DFT results

| crystal | case | method | remark | Ru-O separation at the saddle point for the dissociating bond [Å] | ν_imag of the transition state (magnitude, slab frozen) [1/cm] | net Bader charge of the adsorbate at the transition state [e] | zero-point energy correction to the forward activation energy [eV] |
|---|---|---|---|---|---|---|---|
| reaction Ru(acac)2(CO)2* → Ru(acac)(CO)2* + acac* on Ru(10-15) precovered with 5.9 Al per nm² | 1.69 nm² cell, acac: acetylacetonate | rev-vdW-DF2 | the barrier may be too high, as the path starts above the reactants' lowest state; an earlier saddle may be higher | 2.50 | 31 | -3.38 | 0.00 |